We ran HSE06-D3(BJ)//r2SCAN+rVV10 on tricarbonyl(trimethylenemethane)ruthenium adsorbed on a full inhibitor layer of 3-hexyne (bound by hexyne + H* → C6H11*; 3.0 per nm²) on monoclinic ZrO₂(-111), hydroxylated (4.5 bridging OH per nm²) (1.33 nm² supercell) (remark: not checked against measurements) and found that its molecular adsorption energy (negative if bound) is -0.43 eV.

When AlCl3 adsorbed on a full inhibitor layer of butanethiol (bound by BuSH → C4H9* + S* + ½ H2; 2.7 per nm²) on clean (110) surface of tungsten (1.48 nm² supercell) is calculated with optB88-vdW//r2SCAN+rVV10 (remark: not checked against measurements; the inhibitors move aside, over an unknown barrier), the molecular adsorption energy (negative if bound) is -1.81 eV.

We ran r2SCAN+rVV10 on tricarbonyl(1,3-cyclohexadiene)ruthenium adsorbed on clean (111) surface of platinum (1.07 nm² supercell) (remark: its electronic state is in doubt; the adsorbed molecule has a nearly broken bond) and found that its molecular adsorption energy (negative if bound) is -3.21 eV.

We ran rev-vdW-DF2//r2SCAN+rVV10 on tetrakis(dimethylamido)zirconium adsorbed on a full inhibitor layer of butanethiol (bound by BuSH → C4H9S* + ½ H2; 6.1 per nm²), less one molecule per cell, on clean (111) surface of copper (1.48 nm² supercell) (remark: not checked against measurements) and found that its molecular adsorption energy (negative if bound) is -0.54 eV.

We ran r2SCAN+rVV10 on tetraisopropoxohafnium adsorbed on a full inhibitor layer of (dimethylamino)trimethylsilane (bound by SiMe3(NMe2) + H* → SiC3H9* + C2H7N; 2.8 per nm²), less one molecule per cell, on a-SiO₂ with an OH site density of 4.1 sites/nm² (1.45 nm² supercell) (remark: not checked against measurements; crowded by its periodic images; one patch of a glass that a learned potential made; the slab has a lower form) and found that its molecular adsorption energy (negative if bound) is -0.89 eV.

We ran rev-vdW-DF2//r2SCAN+rVV10 on (cyclopentadienyl)tris(dimethylamido)hafnium adsorbed on a full inhibitor layer of pivalic acid (bound by tBuCOOH → C5H9O2* + ½ H2; 3.8 per nm²), less one molecule per cell, on clean (0001) surface of ruthenium (1.57 nm² supercell) (remark: not checked against measurements) and found that its molecular adsorption energy (negative if bound) is -0.62 eV.

We ran rev-vdW-DF2//r2SCAN+rVV10 on H2 adsorbed on amorphous Si3N4 with 4.3 NH2 and 4.3 NH per nm², carrying the product of Mo(cht)(CO)3 → Mo(cht)(CO)2* + CO (1.16 nm² cell) (remark: not checked against measurements; one patch of a glass that a learned potential made; the slab has a lower form) and found that its molecular adsorption energy (negative if bound) is -0.08 eV.

When HfCl4 adsorbed on a full inhibitor layer of benzenethiol (bound by PhSH + OH* → C6H5S* + H2O; 4.2 per nm²) on amorphous HfO2 with 6.7 OH per nm² (1.19 nm² cell) is calculated with ωB97M-V//r2SCAN+rVV10 (remark: not checked against measurements; includes a rearrangement of the surface; one patch of a glass that a learned potential made), the molecular adsorption energy (negative if bound) is -0.82 eV.

When trimethylamine adsorbed on pristine TiN(100) (1.16 nm² supercell) is calculated with RPBE//r2SCAN+rVV10 (remark: not checked against measurements), the molecular adsorption energy (negative if bound) is 0.08 eV.

We ran rev-vdW-DF2//r2SCAN+rVV10 on tetrakis(dimethylamido)hafnium adsorbed on a full inhibitor layer of (dimethylamino)trimethylsilane (bound by SiMe3(NMe2) + H* → SiC3H9* + C2H7N; 2.7 per nm²), less one molecule per cell, on Mo native oxide, modeled as a-MoO₃ with 4.1 OH/nm² (1.46 nm² supercell) (remark: not checked against measurements; one patch of a glass that a learned potential made) and found that its molecular adsorption energy (negative if bound) is -1.16 eV.

When bis(ethylcyclopentadienyl)ruthenium adsorbed on a full inhibitor layer of butylphosphonic acid (bound by BuPO3H2 + OH* → PC4H10O3* + H2O; 3.4 per nm²) on a-TiO₂ with an OH site density of 4.1 sites/nm² (1.46 nm² supercell) is calculated with HSE06-D3(BJ)//r2SCAN+rVV10 (remark: not checked against measurements; one patch of a glass that a learned potential made), the molecular adsorption energy (negative if bound) is -0.91 eV.

We ran r2SCAN+rVV10 on (cyclopentadienyl)trimethoxohafnium adsorbed on clean (0001) surface of cobalt (0.84 nm² supercell) (remark: crowded by its periodic images) and found that its molecular adsorption energy (negative if bound) is -2.08 eV.

We ran rev-vdW-DF2//r2SCAN+rVV10 on MoO2Cl2 adsorbed on a full inhibitor layer of butylamine (bound by BuNH2 → C4H10N* + ½ H2; 5.9 per nm²) on clean (110) surface of molybdenum (1.54 nm² supercell) (remark: not checked against measurements; it binds more strongly between the inhibitors; the adsorbed precursor is ionized, so this holds only at about one per cell) and found that its molecular adsorption energy (negative if bound) is -0.63 eV.

We ran ωB97M-V//r2SCAN+rVV10 on tricarbonyl(trimethylenemethane)ruthenium adsorbed on a full inhibitor layer of bis(dimethylamino)dimethylsilane (bound by SiMe2(NMe2)2 + H* → SiC4H12N* + C2H7N; 1.8 per nm²) on a-Al₂O₃ with an OH site density of 7.2 sites/nm² (1.11 nm² supercell) (remark: not checked against measurements; one patch of a glass that a learned potential made; the slab has a lower form) and found that its molecular adsorption energy (negative if bound) is -0.60 eV.

When bis(ethylcyclopentadienyl)ruthenium adsorbed on a full inhibitor layer of bis(dimethylamino)dimethylsilane (bound by SiMe2(NMe2)2 + H* → SiC4H12N* + C2H7N; 3.1 per nm²), less one molecule per cell, on a-Ta₂O₅ with an OH site density of 4.7 sites/nm² (1.27 nm² supercell) is calculated with r2SCAN+rVV10 (remark: not checked against measurements; one patch of a glass that a learned potential made; the slab has a lower form), the molecular adsorption energy (negative if bound) is -0.75 eV.

When BCl3 adsorbed on H-passivated Ge(100)-2×1 with each dimer atom bonded to one H (1.28 nm² supercell) is calculated with optB88-vdW//r2SCAN+rVV10 (remark: not checked against measurements), the molecular adsorption energy (negative if bound) is -0.39 eV.